Within HSE06, Pb₂Zn₂S₃Te [R3m, #160] is found to have a calculated band-gap energy of 0.52 eV.

NbMoTe₄ [Amm2, #38] (-1.6% [100] uniaxial strain) was studied in HSE06, where its calculated band-gap energy equals 0.00 eV.

ε-Fe₃C was studied in PBEsol+DMFT, where its largest screened d-shell local moment in the paramagnetic phase equals 1.092 Bohr magnetons, its highest instantaneous on-site magnetic moment of the d electrons equals 2.046 Bohr magnetons and its mass enhancement factor equals 2.550.

Within r2SCAN, Cu₂Ga₂SeTe₃ [Amm2, #38] is found to have a ΔEf of -0.33 eV atom⁻¹.

Hg₂Zn₅S₇ [I-4m2, #119] was studied in HSE06, where its calculated band-gap energy equals 1.74 eV.

Within HSE06, AgAuAl2S4 [P2221] (on the lattice of AgAuGa2S4) is found to have a calculated band-gap energy of 2.37 eV.

Within evGW0@r²SCAN, Ag₂InF₅ [Cmcm, #63] (biaxial ε∥ = -0.5%, (010) plane) is found to have a calculated band-gap energy of 4.19 eV.

NbPdNO [P4/nmm, #129] (at the lattice parameters of NbNiNO) was studied in PBEsol, where its electronic density of states near the Fermi level (within about 0.2 eV) equals 0.372 states/eV per atom.

Within r2SCAN, CoMoIrRh [Pmmm, #47] is found to have an incompressibility of 310 GPa.

Y₆CP₂S₃ [C2/m, #12] was studied in r2SCAN, where its length of lattice vector a equals 17.07 angstrom, its b lattice parameter equals 3.876 angstrom, its unit-cell parameter c equals 7.880 angstrom, its calculated density equals 4.611 g cm⁻³, its mean nearest-neighbour (NN) spacing equals 2.673 angstrom and its lattice parameter β (conventional cell) equals 103.6 °.

Within MACE-MPA-0 (machine-learned potential), ordered Cs₀.₅K₁.₅S [P-4m2, #115] is found to have a V/N of 38.0 Å³ per atom.

CoPS [P213] was studied in HSE06, where its calculated band-gap energy equals 2.05 eV. Experimentally, CoPS (pyrite-type derivative, tetragonal) has a band gap of 0.4 eV (298 K).